Calculated properties

Formula; Space group; System; Method; Remark; Result
clean Si(111)-2×2 with adatoms; -; band of the rock of GeH3 bonded to Si (2 modes per cell) at the reacting site after the step GeH4(g) → GeH3* + H* (at an adatom and the nearest rest atom (bare Si and bare Si)), 1.5 nm² cell; r²SCAN+rVV10; the product may have lower forms; "mean harmonic wavenumber weighted by IR intensity 446 1/cm; harmonic wavenumber ν̃ of the deuterated analogue (D instead of H) 338 1/cm"
hydroxylated α-cristobalite SiO2(101) (single silanols, 4.9 OH/nm²); -; "band of the bend of CH bonded to two C and Hf (mixed with the C-C stretch of CH bonded to two C and Hf; the highest in wavenumber of 6 such; 2 modes per cell) at the reacting site after the step O-Hf(C5H5)(NMe2)2* → O-HfH(C5H5)(NMe2)* + MeN=CH2 (earlier: HfCp(NMe2)3 binds at O-H and loses NMe2 as HNMe2), 1.6 nm² cell"; rev-vdW-DF2; "such values missed their lab check in r2SCAN+rVV10; the product may have lower forms"; mean harmonic wavenumber weighted by IR intensity 1423 1/cm
monoclinic hafnium(IV) oxide; -; (Nb_Hf–H_i) defect complex, charge 0, C1 symmetry, local vibrational mode: the highest of 3, mainly a stretch of Nb-H; PBEsol at r²SCAN's lattice; -; vibrational frequency in the harmonic approximation 1811 1/cm
pristine Al(111) slab; -; band of the Mo-O stretch of O bonded to Mo (one mode per cell) at the reacting site after the step MoOCl4 → MoOCl3* + Cl*, 1.1 nm² cell; rev-vdW-DF2; "such values missed their lab check in r2SCAN+rVV10; the product may have lower forms"; vibrational frequency in the harmonic approximation 952 1/cm
sapphire (aluminum(III) oxide); -; (C_Al–Ca_Al) defect complex, charge -2, C1 symmetry, local vibrational mode: the 2nd highest of 2, mainly a stretch of O-C; HSE06 at r²SCAN's lattice; its lab check passed, but had no case like this; vibrational frequency in the harmonic approximation 1093 1/cm
β-Si3N4(0001) with 6.0 NH2 and 6.0 NH per nm²; -; band of the antisymmetric N-H stretch of weakly hydrogen-bonded NH2 bonded to Si (5 modes per cell) at the reacting site before the step N-H* + Hf(NEtMe)4 → N-Hf(NEtMe)3* + HNEtMe, 1.5 nm² cell; rev-vdW-DF2; such values missed their lab check in r2SCAN+rVV10; mean harmonic wavenumber weighted by IR intensity 3491 1/cm
4H-SiC(0001) with one Si–OH bond at every outermost Si atom; -; band of the bend of OH bonded to Si (2 modes per cell) at the reacting site after the step O-H* + SiMe3(NMe2) → O-SiMe3* + HNMe2, 1.0 nm² cell; GGA-PBEsol; "an idealized termination; the product may have lower forms"; mean harmonic wavenumber weighted by IR intensity 907 1/cm
wurtzite GaN; P63mc; interstitial O, charge 0, Cs symmetry, local vibrational mode: the highest of 3, mainly a stretch of N-O; r²SCAN; -; "vibrational frequency in the harmonic approximation 1032 1/cm; harmonic vibrational frequency with ¹⁸O substituted for ¹⁶O at the defect O atom 1000 1/cm; harmonic frequency ω with nitrogen-15 substituted for one nitrogen-14 atom at a distance of 1.46 Å from the defect's oxygen 1018 1/cm"
gaseous RuHF2⁻; -; triplet, anion of: difluorohydridoruthenium; ωB97X-D3(BJ); -; "harmonic vibrational frequency of mode 1 of 6 (ascending order) 168 1/cm; harmonic vibrational frequency of mode 2 of 6 (ascending order) 214 1/cm; harmonic vibrational frequency of mode 3 of 6 (ascending order) 448 1/cm; harmonic vibrational frequency of mode 4 of 6 (ascending order) 524 1/cm; harmonic vibrational frequency of mode 5 of 6 (ascending order) 584 1/cm; harmonic vibrational frequency of mode 6 of 6 (ascending order) 2047 1/cm"
AlN(10-10) with all Al on-top sites singly occupied by NH2 and all N on-top sites by H; -; "band of the Al-N stretch of NH2 bonded to Al (mixed with the motion of the slab's own bonds; one mode per cell) at the reacting site after the step N-H* + Hf(NEtMe)4 → N-Hf(NEtMe)3* + HNEtMe, 0.9 nm² cell"; rev-vdW-DF2; the product may have lower forms; vibrational frequency in the harmonic approximation 702 1/cm